Computed values

ZB GaAs, Fe dopant on a Ga site (Fe_Ga), lowest-energy structure taken separately for each charge / DFT (r2SCAN) / elastic dipole P at charge 0, with Pij = P δij (positive for expansion of the host): -0.4 eV